| Crystal | Case | Method | Remark | Surface excess stress per side of the slab, parallel to the 5.06 Å cell axis (negative if compressive) [N/m] |
|---|---|---|---|---|
| a free-standing (001) film of 8 cation layers cut from polar orthorhombic (Pca21) ZrO2 | polar axis c, with 2 H2O taken up on each face per 27 Å² cell, faces named by its polarization as cut | r2SCAN+rVV10 | not checked against measurements; the film left that phase as it relaxed, and what it became depends on the search | -7.55 |